Calculated properties

At the r2SCAN molecular dynamics level, one impact of a neutral 8 eV He atom on bare W(100) (incident along the normal, on a line that passes 0.77 Å from W at the top and 1.23 Å from W 1.5 Å below the top, slab at 0 K, depths below the host's highest atom, negative above it) (remark: one trajectory, not a mean) shows a kinetic energy of the slab (at 20.1 fs) of 0.33 eV, a kinetic energy of the slab (at 23.9 fs) of 0.35 eV, a kinetic energy of the slab (at 31.1 fs) of 0.34 eV, a kinetic energy of the slab (at 37.9 fs) of 0.30 eV, a kinetic energy of the slab (at 41.3 fs) of 0.28 eV and a kinetic energy of the slab (at 48.1 fs) of 0.23 eV.